1. ordered In0.2Al0.8Sb [Cm], neutral aluminum monovacancy (site 1 of 4), relative to the pure elements, supercell of 30 atoms: DFT (PBE) (remark: doubtful) formation energy 2.36 eV
2. ordered Sn0.25Si0.75 [R-3m], neutral silicon monovacancy (next to 3 Si and 1 Sn), silicon-rich, 32 atoms/cell: DFT (LDA) (remark: doubtful: it includes the strain energy of another functional's geometry) formation energy 1.13 eV
3. ZrPdSn [F-43m], neutral O interstitial, 24-atom cell, from the pure elements: MACE-MPA-0+D3(BJ) (machine-learned potential) (remark: doubtful) formation energy -1.68 eV
4. CuInGeS4 [I-4], neutral S-on-Ge antisite, 35-atom cell, from the pure elements: DFT (PBE) formation energy 3.25 eV